DFT results

a free-standing (101) film of 8 cation layers cut from polar orthorhombic (Pca21) ZrO2, polar axis c, with 3 HCl taken up on each face per 37 Å² cell
functional: r2SCAN+rVV10
remark: the same calculation in HSE06 missed its lab check; it may have no barrier to the lower form; sensitive to the arrangement of H; only metastable; the k-mesh can miss a band edge
E_vac − E_VBM(bulk) at the positive polar surface: 8.62 eV
ionization energy from the bulk VBM at the negative polar surface: 8.99 eV

HfSiO4 (I41/amd), F on O's site next to interstitial H, in its lowest form at each charge
functional: DD-r2SCAN
remark: the pair may not be bound; not checked against measurements
(0/2+) transition level above the valence band: 4.71 eV
pressure derivative of the (+2/0) level position above the valence-band maximum: -4 meV/GPa
pressure coefficient of E_C − ε(+2/0): 28 meV/GPa

a-In–Ga–Zn–O with cation ratio In:Ga:Zn = 2:1:1, Zn atom (neighbours O at 1.91, 1.95 and 2.02 Å; H at 1.72 Å; nearest metal Zn at 2.98 Å; 1.72 Å from the defect) at an O vacancy holding two H (charge +2; as one H on metal and a hydroxyl; the missing O was bonded to 1 In, 1 Ga and 2 Zn; nearest metals In at 1.8 Å, Zn at 2.0 Å, Zn at 2.2 Å, Ga at 2.4 Å and Zn at 3.6 Å)
functional: r2SCAN ΔSCF
remark: not checked against measurements; a learned potential made the glass; without the cell's charged background, about 0.2 eV higher per unit of positive charge
Zn 2p BE shift vs. mean Zn BE of the defect-free film: 0.30 eV

CH3NH adsorbed on the Mo(110) surface
functional: RPBE//rev-vdW-DF2
remark: the same calculation in rev-vdW-DF2 missed its lab check
formation energy E_f with respect to gaseous CH4, NH3 and H2: 0.49 eV

anatase TiO2 with 5 Ge for Ti in 8 formula units, one quasi-random cell, stress-free, space group P2, the ideal anatase cell's axes a ≤ b
functional: LDA
remark: not checked against measurements; includes local shifts around the defects
mean polar off-centring of titanium along the a axis: 0.002 Å
mean polar off-centring of titanium along the b axis: 0.002 Å
c component of the average Ti polar displacement: 0.000 Å
formal-charge ionic polarization: 0.0 μC cm⁻²

reaction Al(iPr-amd)(C2H5)* → Al(C2H5)* + iPr-amd* on Al-terminated θ-CuAl2(001), iPr-amd: N,N'-diisopropylacetamidinate
functional: optB88-vdW//rev-vdW-DF2
remark: this method puts whole depositions too far uphill
reaction energy at infinite separation of the adsorbed species: 0.25 eV

amorphous Ga-Zn-O with Ga:Zn = 1:1, Zn atom (bonded to 3 O; to 4 O without the defect; 2.77 Å from the defect) at an O vacancy (charge +2; the missing O was bonded to 2 Ga and 2 Zn; nearest metals Ga at 1.8 Å, Ga at 2.4 Å, Zn at 2.5 Å, Zn at 2.8 Å and Zn at 2.8 Å)
functional: r2SCAN
remark: not checked against measurements; a learned potential made the glass; includes a lasting rearrangement of the glass; without the cell's charged background, about 0.2 eV higher per unit of positive charge; with the core hole its sign may differ
Zn 1s XPS binding energy shift (initial-state approximation) referenced to the mean of all Zn sites in the defect-free film: 0.73 eV
defect-induced initial-state shift in the Zn 1s binding energy of the same atom: 0.38 eV

Cl⁺ elimination from SnCl4(NH3)⁺ in vacuum to yield SnCl3(NH3)
functional: ωB97M-V//ωB97X-D3(BJ)
remark: not checked against measurements
dissociation energy at 0 K: 6.38 eV

GaN, pair made of a native nitrogen interstitial and a native nitrogen interstitial, charge +1, spin 1/2, about C1 symmetry, nucleus: Ga with 4 N at 1.93 to 1.95 Å, 2.85 Å from the atom with the most spin
functional: PBEsol on HSE06 geometries
remark: the isotropic part lacks core polarization
isotropic hyperfine parameter a(⁶⁹Ga): 110 MHz
Ga-69 dipolar hyperfine constant A_dip (A∥ = A_iso + 2A_dip): 7.16 MHz

O-site N dopant in amorphous InGaZnO (In/Ga/Zn = 2/1/2), threefold O site in the pristine host, with Zn at 1.98 Å and In at 2.08 and 2.09 Å
functional: HSE06
remark: a learned potential made the glass; not checked against measurements, and a related check on crystals missed; the RPA puts such levels lower in energy; one site in one model
(-/+) transition level below the conduction band: 0.71 eV

anatase-phase TiO2 with 1 Sc substituted for Ti and 1 Li inserted interstitially in a cell of 8 formula units, lowest-energy configuration found, zero stress, space group P1, axes of the ideal anatase cell with a ≤ b
functional: PBEsol
remark: not checked against measurements; functionals give different space groups
lattice parameter along the a axis: 3.817 Å
b lattice parameter: 3.849 Å
unit cell parameter c: 9.506 Å
volume per formula unit: 34.91 Å^3
maximum deviation from 90° of the angles between lattice vectors: 0.1 °

amorphous HfF4, reaction Hf* + 4 F* + PMe3(g) → Hf vacancy + HfF4(PMe3)(g) at a top Hf atom (originally bonded to 6 F), 1.39 nm² surface cell
functional: rev-vdW-DF2//r2SCAN+rVV10
remark: not checked against measurements; one site of one small amorphous model
total reaction energy per atom removed: 1.38 eV